Simulation summary

Formula	Space group	System	Functional	Remark	Result
eldfellite (NaFeS₂O₈)	-	neutral Fe_S, 36-atom host supercell	GGA-PBEsol	not the ground state	net spin moment of the cell 17 μB; largest spin moment on one atom 3.840 μB
La2HfRh4Ge3	P-4m2	neutral Ge vacancy (4-fold site), 30-atom cell, from the pure elements	r2SCAN+SOC	doubtful: it includes the strain energy of another functional's geometry	formation energy 3.02 eV